Computed values

At the PBEsol level, Gd/Nb co-substituted Pca2₁ HfO₂ (Gd on 3.12% of cation sites, Nb on 3.12% of cation sites) (stress-free, single Hf₃₀GdNbO₆₄ special quasirandom structure, lowest-barrier path found without constraints for polarization reversal in 32 formula units) (remark: not checked against measurements) shows a switching barrier of 57.1 meV per formula unit.

According to HSE06, a substitutional gallium impurity at the silicon site in α-N₄Si₃ (6c Wyckoff site, 4 N neighbors, mean distance 1.73 Å) (remark: the host's gap may be too narrow; not checked against measurements) has a transition level above valence band (0/-1) of 0.77 eV and a transition level below conduction band (0/-1) of 5.36 eV.

At the r²SCAN+rVV10 level, pyrrole adsorbed on α-quartz SiO2(0001) with 9.7 geminal silanols per nm² (coverage 0.70 × 10¹⁴ cm⁻², molecular state) (remark: this method missed its lab check) shows an adsorption energy (negative if bound) of -0.51 eV.

At the rev-vdW-DF2 level, the surface step [CuO(Me-amd)]_ads → [CuO]_ads + [Me-amd]_ads on the Cu(111) facet (Me-amd: N,N'-dimethylacetamidinate) (remark: this method puts whole depositions too far uphill) shows a reaction energy (each species adsorbed separately) of 0.75 eV.

According to r²SCAN molecular dynamics, a primary knock-on silicon atom in ordered Si₀.₅Ge₀.₅ (space group F4̄3m) (144-atom simulation box at 0 K, one trajectory at recoil energy 20.6 eV, 4 bonded Ge neighbours, knock-on along [-1 -0.72 0.65] at 11° to the direction towards one of them, Ge atom 2.4 Å forward along the recoil axis and 0.5 Å off it) has a distance of the struck atom from its site (at 36.88 fs) of 0.81 Å, a distance of the struck atom from its site (at 56.29 fs) of 0.39 Å, a distance of the struck atom from its site (at 82.65 fs) of 0.33 Å, a distance of the struck atom from its site (at 123.21 fs) of 1.50 Å, a distance of the struck atom from its site (at 186.91 fs) of 2.65 Å and a distance of the struck atom from its site (at 279.3 fs) of 2.67 Å.

At the optB88-vdW//rev-vdW-DF2 level, CH2OH adsorbed on Mo(110) precovered with 6.2 Br per nm² (1.12 nm² cell) (remark: the same calculation in rev-vdW-DF2 missed its lab check on clean surfaces) shows a formation energy (against CH4(g), H2O(g) and H2(g)) of 0.95 eV and a change in adsorption energy from the clean surface (positive if weaker) of 0.47 eV.

According to r²SCAN-D4//ωB97X-D3(BJ), the gas-phase dissociative ionization e⁻ + Rh(C5Me5)(CO)2 → Rh(CO)2 + C5Me5⁺ + 2 e⁻ (remark: not checked against measurements) has a thermochemical threshold energy at 0 K of 10.24 eV.

At the r2SCAN level, an O atom (bonded to 2 Hf at 2.02 to 2.05 Å and 1 W at 2.05 Å; 1.9 Å into the monoclinic HfO2(010) from the electrode's outer plane) in a stack of monoclinic HfO₂(010) film with W(110) top and bottom electrodes and 5.6 × 10¹⁴ cm⁻² of extra oxygen (remark: one small model of the interface) shows a Bader charge of O (ground state) of -1.31 e and a gain of electrons on the atom with a core hole (in the bands within about 1 eV of the Fermi level) of -0.03.

According to LAK on r²SCAN geometries, an O atom (bonded to 1 In and 2 Ga; to 2 In and 2 Ga without the defect; 2.62 Å from the defect) at interstitial H (charge +1; as a hydroxyl; nearest metals Ga at 2.4 Å, In at 2.5 Å, Ga at 2.5 Å, In at 2.5 Å and In at 2.6 Å) in a-InGaO (In:Ga = 3:1) (remark: such values missed their lab check; a learned potential made the glass; the structure isn't a minimum in HSE06) has a quadrupole coupling C_Q of ¹⁷O of 4.30 MHz.

According to r2SCAN, AlMo₃ (space group Pm3̄n) (remark: not checked against measurements) has a bulk ballistic conductance per area at 300 K (along [010]) of 0.575 ×10¹⁵ S/m².

According to LAK with a full core hole on r²SCAN geometries, an O atom (neighbours Ga at 1.85 Å (which has 4 O), In at 2.10 Å (6 O), In at 2.18 Å (6 O)) in amorphous In-Ga-Zn oxide (In:Ga:Zn = 10:1:1) (defect-free, quenched sample 2, 1 eV broadening, energy scale calibrated to ZnO's measured peak) (remark: such values missed their lab check; a learned potential made the glass) has an onset of the O K-edge absorption (where the cross-section reaches 0.25 Mb) of 531.91 eV, a centroid of the O K-edge absorption (over 528 to 548 eV) of 538.40 eV, a peak energy of the O K-edge absorption (1st of 4 peaks) of 533.7 eV, a peak energy of the O K-edge absorption (2nd of 4 peaks) of 536.8 eV, a peak energy of the O K-edge absorption (3rd of 4 peaks) of 540.8 eV and a peak energy of the O K-edge absorption (4th of 4 peaks) of 545.3 eV.

At the B2GP-PLYP-D3(BJ)//ωB97X-D3(BJ) level, the gas-phase dissociative ionization e⁻ + SiMe3(dmae) → SiMe3⁺ + dmae + 2 e⁻ (dmae: 2-dimethylaminoethoxo) (remark: not checked against measurements) shows a thermochemical threshold energy at 0 K of 11.26 eV.

At the r²SCAN with a full core hole level, an O atom (of a hydroxyl; neighbours Zn at 2.08 Å (which has 4 O), Zn at 2.08 Å (4 O), Zn at 2.23 Å (4 O); H at 0.971 Å; 0.97 Å from the defect) at interstitial H (charge +1; as a hydroxyl; nearest metals Zn at 2.5 Å, Zn at 2.6 Å, Zn at 2.6 Å, Zn at 2.7 Å and Zn at 2.7 Å) in a-InZnO (In:Zn = 1:1) (broadened by 1 eV, energy scale aligned to the experimental peak of ZnO) (remark: not checked against measurements; a learned potential made the glass; the structure isn't a minimum in HSE06; includes a lasting rearrangement of the glass) shows a peak cross-section of the O K-edge absorption (1st of 2 peaks) of 1.71 Mb and a peak cross-section of the O K-edge absorption (2nd of 2 peaks) of 0.56 Mb.

According to HSE06, oxygen at an interstitial site in c-BP (remark: a further charge may be stable; a lower state may be missing; this method missed its lab check) has an only stable charge of 0.00 e.

According to transition-state theory with Eckart tunneling on PBE0-D3(BJ)//ωB97X-D3(BJ), the gas-phase reaction SiCl3(CH2CH2CH3) + SiH3NHSiH3 → SiCl2(N(SiH3)2)(CH2CH2CH3) + HCl (second reactant: a molecular model of an imide bridge; surface modeled: silicon nitride) (remark: not checked against measurements; part of the path wasn't followed, so the barrier may be higher) has a log10 of the rate constant in cm³ molecule⁻¹ s⁻¹ (100 °C, high-pressure limit) of -26.2, a log10 of the rate constant in cm³ molecule⁻¹ s⁻¹ (200 °C, high-pressure limit) of -24.2, a log10 of the rate constant in cm³ molecule⁻¹ s⁻¹ (300 °C, high-pressure limit) of -22.8 and a log10 of the rate constant in cm³ molecule⁻¹ s⁻¹ (400 °C, high-pressure limit) of -21.8.

At the ωB97M-V//PBE0-D3(BJ) level, gaseous CoCl2(NCMe) (NCMe: acetonitrile) shows a ground-state spin multiplicity of 4.

At the rev-vdW-DF2//r²SCAN+rVV10 level, the etch step NF3(g) → F (on 1 Hf) + NF2 (on 1 Hf) (NF3 breaking its N-F bond) on uncovered monoclinic HfO₂ (1̄11) (1.31 nm² surface cell) (remark: not checked against measurements) shows an adsorption energy before reaction (negative if bound) of -0.33 eV and a reaction energy (from the separated reactants to the product) of -0.58 eV.

At the B2GP-PLYP-D3(BJ)//ωB97X-D3(BJ) level, the gas-phase dissociative electron attachment e⁻ + Cu(OH) → Cu + OH⁻ (remark: not checked against measurements) shows a thermochemical threshold energy at 0 K of 1.38 eV.

At the optB88-vdW//rev-vdW-DF2 level, the CH₃CH₂CH/Ru(101̄5) adsorption system (remark: the same calculation in rev-vdW-DF2 missed its lab check) shows a formation energy (against CH4(g) and H2(g)) of 1.41 eV.

According to r²SCAN+rVV10 with HSE06 band edges, lithium at an interstitial site in alpha-As₂Te₃ (dopant-favourable growth limit, μ_Li − μ_Li(elemental) = -1.76 eV) (remark: a lower state may be missing; not checked against measurements) has a formation energy with Fermi level at valence band top (charge +1) of 0.15 eV, a formation energy with Fermi level at valence band top (charge -1) of 1.91 eV and a formation energy with Fermi level in mid gap of 0.54 eV.

According to r2SCAN, O_Te at the ISF on the (111) plane in CdTe (space group F4̄3m) (net charge 0 e) (remark: not checked against measurements) has a segregation energy (on the site nearest the fault plane, negative if bound) of -0.001 eV, a segregation energy (on the lowest site near the fault, negative if bound) of -0.006 eV and a change in the fault energy per 1% of sites (estimated for a dilute random solution) of -0.3 mJ/m².

At the CCSD(T)//ωB97X-D3(BJ) level, the reaction B₂Cl₄(g) + e⁻ → BCl₂⁺(g) + BCl₂(g) + 2e⁻ (parent molecule: diboron tetrachloride) (remark: not checked against measurements) shows a thermochemical threshold energy at 0 K of 11.65 eV.

According to a collision-limit estimate on ωB97M(2)//PBE0-D3(BJ), the gas-phase reaction TeMe → Te + Me (remark: not checked against measurements; spin-orbit coupling is treated only roughly) has a log10 of an upper bound on the high-pressure rate constant in s⁻¹ (200 °C) of -9.6, a log10 of an upper bound on the high-pressure rate constant in s⁻¹ (300 °C) of -5.1 and a log10 of an upper bound on the high-pressure rate constant in s⁻¹ (400 °C) of -2.0.

At the LAK ΔSCF on r²SCAN geometries level, a Ga atom (with a share of the trapped electrons; neighbours O at 1.87, 1.91 and 1.97 Å; nearest metal Ga at 2.43 Å; 1.85 Å from the defect) at an O vacancy holding one H (charge -1; as H on metal; the missing O was bonded to 3 Ga; nearest metals Ga at 1.6 Å, Ga at 1.8 Å, Ga at 2.1 Å, Ga at 3.4 Å and Ga at 3.4 Å) in a-GaZnO (Ga:Zn = 5:1) (remark: not checked against measurements; a learned potential made the glass; metals trap two of the electrons, and in HSE06 such forms are almost never as stable as charge +1; without the cell's charged background, about 0.2 eV higher per unit of positive charge) shows a core-level Ga 2p binding-energy shift (relative to its element's mean in the defect-free film) of -0.59 eV.

According to ωB97M-V/SMD//B3LYP-D4 with no outer waters, aqueous [ZrF3(OH)(H2O)4] (dodecahedral, singlet) has an intrinsic atomic orbital charge on Zr of 1.80 e, a mean intrinsic atomic orbital charge per F ligand of -0.62 e, a mean intrinsic atomic orbital charge per water ligand of 0.14 e, an intrinsic atomic orbital charge on the hydroxide ligand of -0.52 e and an intrinsic atomic orbital charge on the most positive H of 0.429 e.

According to HSE06 on r²SCAN geometries, a Zn atom (bonded to 3 O; to 4 O without the defect; 1.75 Å from the defect) at an O vacancy (charge 0; the missing O was bonded to 1 In and 2 Zn; nearest metals Zn at 1.6 Å, Zn at 1.7 Å, In at 1.9 Å, Zn at 3.0 Å and Zn at 3.0 Å) in a-InGaZnO (In:Ga:Zn = 1:3:6) (remark: such values missed their lab check; a learned potential made the glass; the sign means little, as η is near 1) has a quadrupole coupling C_Q of ⁶⁷Zn of -14.2 MHz.

At the HSE06 on r²SCAN geometries level, an In atom (bonded to 5 O; 2.46 Å from the defect) at interstitial H (charge -1; as a hydroxyl; nearest metals Zn at 2.3 Å, In at 2.5 Å, In at 2.8 Å, Zn at 2.8 Å and Ga at 3.1 Å) in a-InGaZnO (In:Ga:Zn = 1:1:2) (remark: such values missed their lab check, which had only other elements; a learned potential made the glass; it may ionize in a larger cell; metals trap two of the electrons, and in HSE06 such forms are almost never as stable as charge +1; includes a lasting rearrangement of the glass) shows a quadrupole coupling C_Q of ¹¹⁵In of 286 MHz.

At the r²SCAN+rVV10 level, a coherent epitaxial Ru film on Au(111) shows a biaxial misfit strain (positive if stretched) (against its own hcp (0001)) of 7.5 %.

At the r2SCAN level, a Ga atom (bonded to 4 O; 3.00 Å from the defect) at an O vacancy (charge 0; the missing O was bonded to 1 In and 2 Zn; nearest metals Zn at 1.9 Å, In at 1.9 Å, Zn at 2.3 Å, Ga at 2.8 Å and Ga at 3.0 Å) in amorphous InGaZnO4 (remark: such values missed their lab check; a learned potential made the glass) shows a quadrupole coupling C_Q of ⁷¹Ga of 12.3 MHz and a field-gradient asymmetry η of 0.41.

At the HISS level, an O vacancy near the interface of Al2O3 on 4H-SiC(0001) (1.8 Å into the amorphous Al2O3 from interface 2, the C face, (000-1), of 4H-SiC against Al2O3, at a site bonded to 3 Al, Fermi level at the VBM of 4H-SiC, against O2 molecules) (remark: one site in one model; not checked against measurements) shows a formation energy (charge +1) of 4.92 eV, a formation energy (charge 0) of 6.61 eV and a formation energy (charge -1) of 9.35 eV.

At the B2GP-PLYP-D3(BJ)//ωB97X-D3(BJ) level, the electron-induced dipolar dissociation of gaseous HfCl₃Br into Cl⁻ and HfCl₂Br⁺ (remark: not checked against measurements) shows a thermochemical threshold energy at 0 K of 9.42 eV.

According to RPBE-D3//r²SCAN+rVV10, ZrCl₄ on a Si(100)-(2×1) slab whose dimer atoms each carry one F (coverage 0.85 per nm², reacted: split into ZrFCl3 (with F from the surface, on F) and Cl (on Si), 1 Zr-Cl bond opened) (remark: not checked against measurements; other products may be lower) has a reactive adsorption energy from the gas (negative if exothermic) of -0.58 eV.